DFT results

Within r2SCAN, K$_{2}$(H$_{2}$O$_{2}$)(C$_{2}$O$_{4}$) in C2/c is found to have an electron mass (at 17° from a) of 5.3 m_e, an electron mass (at 17° from the normal to the ab plane) of 11 m_e and an electron mass (along b) of 12 m_e.